Simulation summary

Calculations on the band of the symmetric C-H stretch of CH3 bonded to Si (3 modes per cell) at the reacting site after the step O-H* + SiMe3Cl → O-SiMe3* + HCl on hydroxylated monoclinic HfO2(-111), with 2.3 terminal OH and 2.3 bridging OH per nm² (1.3 nm² cell) with GGA-PBEsol (remark: such values missed their lab check in r2SCAN+rVV10; the product may have lower forms) yield a harmonic wavenumber (intensity-weighted mean) of 2932 cm-1.
Calculations on a native O interstitial complexed with H in an interstitial position in InGaZnO4 (P2/m) (Ga and Zn ordered in rows, charge +1, C1 symmetry, local vibrational mode: the 4th highest of 4, a bend or wag of H across its bond to O) with r²SCAN yield a harmonic wavenumber of 962 cm-1, a harmonic wavenumber (D in place of the defect's H) of 721 cm-1 and a harmonic wavenumber (¹⁸O in place of ¹⁶O at the defect's O) of 952 cm-1.
With ωB97X-D3(BJ), we obtain for gaseous Re(NH2)⁻ (sextet, anion of: amidorhenium) (remark: a structure keeps a stray imaginary mode) a harmonic wavenumber (mode 2 of 6 in ascending order) of 487 cm-1, a harmonic wavenumber (mode 3 of 6 in ascending order) of 493 cm-1, a harmonic wavenumber (mode 4 of 6 in ascending order) of 1529 cm-1, a harmonic wavenumber (mode 5 of 6 in ascending order) of 3531 cm-1 and a harmonic wavenumber (mode 6 of 6 in ascending order) of 3630 cm-1.
With rev-vdW-DF2, we obtain for the band of the rock of PH2 bonded to Ge (one mode per cell) at the reacting site after the step PH3(g) → PH2* + H* (at the two atoms of one dimer (bare Ge and bare Ge)) on pristine Si(001)(2×1) (2.4 nm² cell) (remark: the product may have lower forms) a harmonic wavenumber of 659 cm-1.
With r2SCAN+rVV10, we obtain for a gain peak (mostly the symmetric Si-H stretch of SiH2 bonded to I and N) in the infrared difference spectrum (after less before, reacting groups only, field normal to the surface, 20 cm-1 line width) of the step N-H* + SiH2I2 → N-SiH2I* + HI on β-Si3N4(0001) covered with NH2 (6.0 nm⁻²) and NH (6.0 nm⁻²) (1.5 nm² cell) (remark: such values missed their lab check in r2SCAN+rVV10; the product may have lower forms) a harmonic wavenumber of 2222 cm-1.
With RPBE at r2SCAN's lattice, we obtain for H in an interstitial position complexed with a substitutional Si impurity at the Al site in alpha-Al2O3 (charge -1, C3 symmetry, local vibrational mode: the highest of 2, mainly a stretch of Si-H) (remark: rough, as the stretch pulls hard on its neighbours) a harmonic wavenumber of 2732 cm-1.
Calculations on the band of the O-H stretch of OH bonded to Hf (one mode per cell) at the reacting site after the step O-HfCl3* + H2O → O-HfCl2(OH)* + HCl (earlier: HfCl4 binds at O-H and loses Cl as HCl) on hydroxylated (101) face of α-cristobalite SiO2 with 4.9 OH nm⁻² present as single silanols (1.6 nm² cell) with GGA-PBEsol (remark: such values missed their lab check in r2SCAN+rVV10; the product may have lower forms) yield a harmonic wavenumber of 3700 cm-1.
With r2SCAN+rVV10, we obtain for the band of the rock of CH3 bonded to C (mixed with the C-C stretch of CH3 bonded to C; one mode per cell) at the reacting site after the step EtSH → SEt* + H* (EtSH dissociates at a bond to H) on bare (0001)-oriented Co (0.8 nm² cell) (remark: such values missed their lab check in r2SCAN+rVV10; the product may have lower forms) a harmonic wavenumber of 965 cm-1 and a harmonic wavenumber with D in place of H of 747 cm-1.
With HSE06 at r2SCAN's lattice, we obtain for Mg on Ga's site next to Sc on Ga's site in wurtzite GaN (P63mc) (charge -1, Cs symmetry, local vibrational mode: the highest of 3, in a phonon gap) (remark: its lab check passed, but had no case like this) a harmonic wavenumber of 382 cm-1.
With HSE06 at r2SCAN's lattice, we obtain for a native C interstitial complexed with a substitutional Sc impurity at the Si site in 4H-SiC (4H polytype, charge -2, Cs symmetry, local vibrational mode: the 3rd highest of 3, in a phonon gap) (remark: its lab check passed, but had no case like this) a harmonic wavenumber of 660 cm-1.
Calculations on C on O's site next to interstitial H in monoclinic ZrO2 (P21/c) (charge +3, at a 3-fold site of O, C1 symmetry, local vibrational mode: the 3rd highest of 5, a bend or wag of H across its bond to C) with PBEsol at r2SCAN's lattice yield a harmonic wavenumber of 1091 cm-1.
With ωB97X-D3(BJ), we obtain for gaseous GeHCl⁺ (doublet, cation of: chlorogermylene) a harmonic wavenumber (mode 1 of 3 in ascending order) of 518 cm-1, a harmonic wavenumber (mode 2 of 3 in ascending order) of 576 cm-1 and a harmonic wavenumber (mode 3 of 3 in ascending order) of 1904 cm-1.